Simulation summary

Formula	Symmetry	System	Functional	Result
Cs2AgAlCl6	Fm-3m, cubic	carriers: both	PBEsol, with HSE06's band energies	hole mobility from full matrix elements, along the best axis 1 cm²/(V s); weighted hole mobility, the mobility times the density-of-states mass to the power 3/2 26 cm²/(V s); momentum relaxation time of holes 1 fs; size of the Seebeck coefficient with 10¹⁸ holes per cm³, by that model 670 μV/K; acoustic phonons' share of the holes' resistance, to the nearest 5% 15 %; holes' density-of-states mass on HSE06's bands 7.72 mₑ
CdSiAsP	Cc, monoclinic	carriers: holes	PBEsol, with HSE06's band energies	hole mobility from full matrix elements, along the best axis 830 cm²/(V s); weighted hole mobility, the mobility times the density-of-states mass to the power 3/2 110 cm²/(V s); momentum relaxation time of holes 88 fs; size of the Seebeck coefficient with 10¹⁸ holes per cm³, by that model 330 μV/K; acoustic phonons' share of the holes' resistance, to the nearest 5% 10 %; holes' density-of-states mass on HSE06's bands 0.38 mₑ
Mg2Ga2Te2Se3	P-3m1, trigonal	carriers: holes	PBEsol, with HSE06's band energies	hole mobility from full matrix elements, along the best axis 70 cm²/(V s); hole mobility in the basal plane 70 cm²/(V s); hole mobility along c, where the crystal is tetragonal, trigonal or hexagonal 17 cm²/(V s); weighted hole mobility, the mobility times the density-of-states mass to the power 3/2 22 cm²/(V s); momentum relaxation time of holes 18 fs; size of the Seebeck coefficient with 10¹⁸ holes per cm³, by that model 370 μV/K
AgMg2InTe4	I-42m, tetragonal	carriers: holes	PBEsol, with HSE06's band energies	hole mobility from full matrix elements, along the best axis 79 cm²/(V s); hole mobility in the basal plane, where the crystal is tetragonal, trigonal or hexagonal 79 cm²/(V s); hole mobility along c, where the crystal is tetragonal, trigonal or hexagonal 69 cm²/(V s); weighted hole mobility, the mobility times the density-of-states mass to the power 3/2 78 cm²/(V s); momentum relaxation time of holes 30 fs; size of the Seebeck coefficient with 10¹⁸ holes per cm³, by that model 470 μV/K